First-principles data

formula, symmetry, case, method, remark, result, measured
Ru2GeSi, P4/mmm, -2% biaxial strain in the (110) plane, DFT (PBE), -, N(E) within ~0.2 eV of E_F 0.155 states/eV per atom; elastic strain energy 12.62 meV per atom; average of the two in-plane principal stresses (tension taken as positive) -7.948 GPa, -
VFe2Co, P4/mmm, -, rev-vdW-DF2, doubtful, N(E) within ~0.2 eV of E_F 1.038 states/eV per atom; ⟨v_F⟩ 2.172 10⁵ m/s; spin polarization around the Fermi energy -68.17 %; maximum atom-resolved spin moment 1.709 μB, -
FeZn, Pm-3m, -, DFT (LDA), -, N(E) within ~0.2 eV of E_F 1.003 states/eV per atom; ⟨v_F⟩ 2.741 10⁵ m/s; spin polarization around the Fermi energy -70.87 %; maximum atom-resolved spin moment 1.812 μB, -
SiC, P63/mmc, -, PBE+D3(BJ), -, N(E) within ~0.2 eV of E_F 0.110 states/eV per atom; relative energy vs. the wurtzite polymorph 710.3 meV per atom, -
GeBiGaSe4, I-4m2, fixed GeBiSbSe4 cell, optB88-vdW, -, N(E) within ~0.2 eV of E_F 0.312 states/eV per atom, -
rutile NbO2, P4_2/mnm, -, DFT (r2SCAN), -, N(E) within ~0.2 eV of E_F 0.471 states/eV per atom, -
WTaCAl, R3m, -, DFT (LDA), -, N(E) within ~0.2 eV of E_F 0.751 states/eV per atom; ⟨v_F⟩ 3.790 10⁵ m/s, -
NiCdZnO3, Imm2, -, DFT (PBEsol), -, N(E) within ~0.2 eV of E_F 0.265 states/eV per atom; spin polarization around the Fermi energy -88.08 %; maximum atom-resolved spin moment 1.534 μB, -
LaAlGe, I41md, -, r2SCAN+SOC, -, N(E) within ~0.2 eV of E_F 0.188 states/eV per atom, -
cubic perovskite YRh3B, -, -, DFT (PBEsol), -, N(E) within ~0.2 eV of E_F 0.693 states/eV per atom, -
NbSiC2, R3m, -, DFT (PBEsol), -, N(E) within ~0.2 eV of E_F 0.469 states/eV per atom; ⟨v_F⟩ 3.325 10⁵ m/s, -
Sr2TiRuO6, I4/m, uniaxial strain ∥ [001]: +1.5%, DFT (PBEsol), -, "N(E) within ~0.2 eV of E_F 0.278 states/eV per atom; spin polarization around the Fermi energy -56.18 %; maximum atom-resolved spin moment 1.336 μB; elastic strain energy 1.861 meV per atom; uniaxial stress (+ tensile, − compressive) 3.664 GPa", -
NiFe, R-3m, -, DFT (PBEsol), -, N(E) within ~0.2 eV of E_F 0.904 states/eV per atom; ⟨v_F⟩ 3.499 10⁵ m/s; spin polarization around the Fermi energy -56.07 %; maximum atom-resolved spin moment 2.488 μB, "Fe0.5Ni0.5 (alloy, Fm-3m): ordered moment 2.6 μB (for Fe, neutron diffraction and magnetometry)"
SnSiGe2, P63mc, -, DFT (LDA), -, N(E) within ~0.2 eV of E_F 0.047 states/eV per atom, -
RuCu2Al, F-43m, -, DFT (PBE), -, N(E) within ~0.2 eV of E_F 0.389 states/eV per atom; ⟨v_F⟩ 4.931 10⁵ m/s; unscreened plasma energy averaged over polarisation directions 4.626 eV; direction-averaged resistivity scaling figure of merit (ρ_0λ) 13.50 10⁻¹⁶ Ω m²; VRH shear modulus G 54.05 GPa; Hill-averaged Young's modulus 146.4 GPa, -
Al, Fm-3m, -, WC, -, N(E) within ~0.2 eV of E_F 0.391 states/eV per atom, -